* L12 Al3Lu(111) under a thin melt-quenched SiO2 layer, layer of 40 atoms per nm², mean of 2 samples, 120 Å² surface cell: r²SCAN (remark: a learned potential made the layer) d_Al-O (mean, added atom–substrate bonds) 1.83 Å, d_Al-Si (mean, added atom–substrate bonds) 2.66 Å, d_Lu-O (mean, added atom–substrate bonds) 2.25 Å, d_Lu-Si (mean, added atom–substrate bonds) 2.92 Å
* the reaction CN* → C* + N* on Si-terminated C49-TiSi2(021) (axes a < c < b): RPBE//rev-vdW-DF2 activation energy (Ea) relative to the adsorbed reactant state 0.71 eV
* the gas-phase dissociative electron attachment e⁻ + (COF)2 → CFCFO⁻ + O, parent molecule: oxalyl fluoride: ωB97M-V//ωB97X-D3(BJ) (remark: not checked against measurements) thermodynamic threshold (T = 0 K) 5.35 eV
* SiOCN (amorphous, 11 at% H, model formula Si₄₀O₄₀N₁₈C₁₀H₁₄), one H2O molecule, diffusion bottleneck in a single cell, its center 3.09 Å from the closest atom of the guest-free glass, closest contact d(H–O) = 2.18 Å: PBE0-D3(BJ) on r²SCAN+rVV10 geometries (remark: not checked against measurements; the glass is a bond-switching model; for the intact gas, which may also react with the glass; the top is approximate, as no saddle converged) bottleneck energy of the easiest permeation path through the glass, relative to the permeant in vacuum -0.45 eV, overall diffusion barrier along the optimal minimum-energy path (MEP) through the glass, referenced to the lowest-energy site 0.32 eV